Calculated properties

hexagonal gallium(III) phosphide(11-20) surface, 7.8 Å thick layer
functional: WC
EA: 3.78 eV
experiment: GaP (cubic, F-43m): electron affinity = 3.8 eV

hexagonal delafossite copper scandium oxide(11-20) surface, 6.4 Å thick layer
functional: DFT (PBEsol)
EA: 2.13 eV

ordered Sn0.5Ge0.5F2 (P21, no. 4), 2D sheet, 2 layers thick
functional: DFT-LDA
EA: 2.89 eV

wurtzite gallium(III) arsenide(11-20) surface (P63mc, no. 186), 8.0 Å thick layer
functional: PBE+D4
EA: 3.76 eV
experiment: GaAs (cubic, F-43m): electron affinity = 4.07 eV

Cd2PI(11-20) surface (R3m, no. 160), 8.7 Å thick layer
functional: DFT-LDA
EA: 4.22 eV

wurtzite aluminium nitride(10-10) surface (P63mc, no. 186), 8.1 Å thick layer
functional: DFT (PBEsol)
EA: 3.13 eV
experiment: AlN (wurtzite, P63mc): electron affinity = 1.9 eV (298 K)

ordered Sc0.6Al0.4N(001) surface (Immm, no. 71), 7.6 Å thick layer
functional: DFT (PBEsol)
EA: 2.89 eV

MoSTe, 2D sheet
functional: DFT (PBE)
remark: doubtful
EA: 3.98 eV

InAlSb2 (R3m), (11-20) surface, 4.5 Å film
functional: HSE06@PBE
EA: 3.45 eV

BiSbS3 (Cm, no. 8), 2D sheet, 3 layers thick
functional: DFT-LDA
remark: doubtful
EA: 5.77 eV

CsCl-type CsH (Pm-3m), (110) surface, 16.3 Å film
functional: r2SCAN meta-GGA
EA: 0.37 eV

Ge2SSe (P21/m), sheet, 1 layer
functional: HSE06@PBE
EA: 3.10 eV